Calculations on YZr₂Te₃ (Pmmn) with r²SCAN+rVV10 yield a V/N of 26 A^3/atom.

With r2SCAN, we obtain for Sn₅Ge₄ (R3̄m) a V/N of 30 A^3/atom.

Calculations on K3V2O6 (Cmmm) with HSE06 yield a V/N of 14 A^3/atom.

With r²SCAN+rVV10, we obtain for Bi₂SO₅ (P1̄) a V/N of 14 A^3/atom.

Calculations on Er₂CrFe₂Ge₅ (Ibam) with r2SCAN yield a V/N of 17 A^3/atom.

Calculations on BaCaSi (Pnma) with r2SCAN yield a V/N of 33 A^3/atom.

With r2SCAN, we obtain for Zn₃WO₆ (C2) a V/N of 12 A^3/atom.

Calculations on RuIrTaSe₆ (Pmn2₁) with r²SCAN+rVV10 yield a V/N of 21 A^3/atom.

Calculations on La2VO5 (P21/c) with r²SCAN+U yield a V/N of 13 A^3/atom.

Calculations on CuGaMoO5 (C2/m) with r2SCAN yield a V/N of 14 A^3/atom.

With r²SCAN+U, we obtain for AgCo₂O₄ (Cm) a V/N of 12 A^3/atom.

Calculations on Sr₂Co₂ScN₃ (Cmc2₁) with r2SCAN yield a V/N of 17 A^3/atom.